DFT results

| crystal | symmetry | functional | bare plasma frequency ω_pl [eV] | RMS Fermi velocity [×10⁵ m/s] | product of electrical resistivity ρ and carrier mean free path λ [×10⁻¹⁶ Ω m²] | minimum plasma energy ħω_p [eV] | largest intraband plasma frequency [eV] | figure of merit ρλ along the optimal transport axis [×10⁻¹⁶ Ω m²] |
|---|---|---|---|---|---|---|---|---|
| LiO6PtSr3 | R-3c | r2SCAN | 1.02 | 1.04 | 54.5 | 0.87 | 1.27 | 40.3 |
| AuC4Ti6 | Cmcm | r2SCAN | 2.79 | 3.21 | 22.0 | 1.74 | 3.55 | 14.3 |